Computed values

Formula & Symmetry & Functional & Remark & Highest Γ-point phonon frequency [cm-1] \\
\hline
Ti2TaGe2Si4 & C222, #21 & MACE-MPA-0 (machine-learned potential) & without LO-TO splitting & 362 \\